HSE06 on r2SCAN geometries gives an In atom (bonded to 5 O; 3.69 Å from the defect) at two interstitial H from a split H2 (charge 0; as one H on metal and a hydroxyl; the metals nearest to either H are Zn at 1.7 Å, Zn at 1.7 Å, Zn at 2.3 Å, Ga at 2.4 Å and Ga at 2.6 Å) in low-density amorphous InGaZnO4 (5.53 g/cm³) (remark: such values missed their lab check, which had only other elements; a learned potential made the glass) a ¹¹⁵In quadrupolar coupling constant C_Q of 169 MHz.
r2SCAN predicts that an In atom (bonded to 5 O at 2.05 to 2.20 Å) in a-InGaZnO (In:Ga:Zn = 3:2:1) (defect-free, quenched sample 5) (remark: such values missed their lab check, which had only other elements; a learned potential made the glass) has a ¹¹⁵In quadrupolar coupling constant C_Q of 287 MHz and a quadrupole asymmetry parameter η of 0.47.